DFT results

formula; system; method; length of the breaking Ru–C bond [Å]; bond order (Mayer) of the Ru–C bond undergoing cleavage; length of the breaking Si–Cl bond [Å]; bond order (Mayer) of the Si–Cl bond undergoing cleavage; interatomic distance R(Ru-Cl) of the incipient bond [Å]; BO_Mayer(Ru–Cl) of the forming bond
transition state of the gas-phase ligand exchange Ru(CH2CHCH2)2(cod) + SiH2Cl2 → Ru(CH2CHCH2)(cod)Cl + SiH2ClCH2CHCH2; "singlet path; cod: 1,5-cyclooctadiene"; ωB97X-D3(BJ); 2.31; 0.71; 2.15; 0.85; 2.53; 0.44